Simulation summary

Within r2SCAN+rVV10, a surface Mo atom (bonded to H, O and 10 Mo; 1.1 Å below the adsorbate-free surface's top heavy atom) beside reacted acetylacetone (enol) (split into C5H7O2 (on Mo) and H (on Mo)) on Mo(110), with half a layer of O in threefold hollows (2×1) (coverage 0.89 per nm²) (remark: other products may be lower) is found to have a bond distance R(Mo–H) of 1.87 Å, a bond distance R(Mo–O) of 2.04 Å, a d_min(Mo–Mo) of 2.65 Å and a largest bonded Mo–Mo distance of 3.18 Å. Within DFT-PBEsol, cadmium-doped wurtzite ZnO (25% of cation sites) ((0001) thin film under +3% biaxial strain, one quasirandom Zn36Cd12O48 supercell, monodomain state) (remark: the same calculation in r2SCAN+rVV10 missed its lab check; the gap is narrow, which makes responses unsure) is found to have a piezoelectric modulus d33,f of a laterally clamped film along the surface normal of 14.55 pm/V. Within DFT (r2SCAN), the C_O-Al_In complex in bixbyite In2O3 (charge +2, C1 symmetry, local vibrational mode: the highest of 7) (remark: the structure may be metastable in r2SCAN) is found to have a kinetic energy distribution (KED) fraction for the C atom in the defect of 0.62, a fraction of the mode's kinetic energy on an O atom 1.28 Å from the defect's C (larger fraction of 2 such atoms) of 0.19, a fractional contribution to the mode's kinetic energy from the smaller contributor of 2 oxygen atoms 1.28 Å from the defect's carbon of 0.18 and a tilt of the defect C atom's oscillation direction away from ⟨100⟩ of 9 deg. the dissociation of adsorbed CH3CHNCH3 to adsorbed CH3CNCH3 and H on Sc/Si-terminated ScSi(010) (unit cell with c < a < b) was studied in optB88-vdW//rev-vdW-DF2 (remark: the same calculation in rev-vdW-DF2 missed its lab check; the program warned about an electronic state), where its activation energy from the adsorbed reactant equals 0.64 eV and its E_TS − E(gas-phase reactant) equals -1.02 eV. An In atom (bonded to 5 O; 3.83 Å from the defect) at interstitial H (charge +1; as a hydroxyl; nearest metals Zn at 2.5 Å, In at 2.6 Å, In at 2.9 Å, In at 3.1 Å and Ga at 3.2 Å) in amorphous oxide with a metal composition of In:Ga:Zn = 4:2:3 was studied in LAK on r2SCAN geometries (remark: such values missed their lab check, which had only other elements; a learned potential made the glass), where its C_Q (e²qQ/h) of ¹¹⁵In equals 248 MHz. Within RPBE//rev-vdW-DF2, the reaction Ni(acac)* → Ni* + acac* on Al/Ni-terminated NiAl(110) precovered with 12.8 Al per nm² (0.94 nm² cell, acac: acetylacetonate) (remark: it binds differently on the clean surface) is found to have a transition-state destabilization relative to the clean surface, both energies referenced to the gas (positive = less stable) of -2.12 eV. a single sulfur atom on a suspended graphene membrane with one six-membered ring removed and the 6 pore-rim atoms replaced by oxygen (at the landing position) was studied in r2SCAN+rVV10, where its distance to the membrane center plane equals 1.91 Å, its S Bader charge equals -0.08 e, its magnetic moment in the PAW sphere of S equals 0.00 μB, its closest S···C contact distance between guest and sheet equals 1.86 Å, its displacement of the most displaced sheet atom equals 0.34 Å and its net magnetic moment equals 0.00 μ_B. the gas-phase dissociation acnac → CH3C(O)CHC(CH3)NCH2 + H (parent molecule: the neutral radical of the 4-methylamino-3-penten-2-onato ligand) was studied in PBE0-D3(BJ)//ωB97X-D3(BJ) (remark: not checked against measurements), where its bond cleavage energy at 0 K equals 2.03 eV. The reaction MoCl5 → MoCl4* + Cl* at a full inhibitor layer of (dimethylamino)trimethylsilane (bound by SiMe3(NMe2) + H* → SiC3H9* + C2H7N; 2.5 per nm²) on amorphous HfO2 surface bearing 6.7 OH groups per nm² (1.19 nm² slab cell, gas phase at 10 Pa) was studied in transition-state theory on rev-vdW-DF2//r2SCAN+rVV10 (remark: not checked against measurements; one patch of a glass that a learned potential made; the product can fall back, so it assumes a further step that takes 1 s; with estimated vibrations), where its log10 of the net rate per site in s⁻¹ at 250 °C, for this reaction in the absence of competing ones equals -18.7, its log10 of the net rate per site in s⁻¹ at 400 °C, for this reaction in the absence of competing ones equals -17.7 and its log10 of the net rate per site in s⁻¹ at 550 °C, for this reaction in the absence of competing ones equals -17.0. polar orthorhombic (Pca21) ZrO2 with N on 3.12% of the anion sites and F on 3.12% of the anion sites (zero external stress, Zr32O60N2F2 periodic cell, one domain, index 1 for the long axis and 3 for the polar axis, pointing along P relative to fluorite) was studied in hybrid DFT (HSE06) (remark: not checked against measurements), where its elastic stiffness C44 equals 87 GPa, its elastic stiffness C55 equals 82 GPa and its elastic stiffness C66 equals 117 GPa. V_O in C-type Y2O3 (charge +1, spin 1/2, about C1 symmetry, nucleus: Y with 5 O at 2.17 to 2.27 Å, 4.23 Å from the atom with the most spin) was studied in hybrid DFT (HSE06), where its ∫(ρ↑ − ρ↓) dV over the atom's Voronoi cell equals 0.175 electrons, its integrated s spin density inside the atomic PAW sphere equals 0.008 electrons, its l = 1 component of the spin population in the atom's PAW sphere equals 0.035 electrons, its d-orbital spin population in the atom's PAW sphere equals 0.032 electrons and its f-projected spin magnetization within the atom's PAW sphere equals 0.003 electrons. Within DFT (r2SCAN), Si2 Ti1 (Fddd, #70) (C54 phase, b < a < c, uniaxial tension along [110], all other stress components relaxed) is found to have an ε_trans (⊥ load, ⊥ [001]) at ε_axial = +17.5% of 0.6 %.